First-principles data

At the DFT-r2SCAN level, trigonal SnGe5 in #156 shows an atomic volume of 24.9 A^3/atom.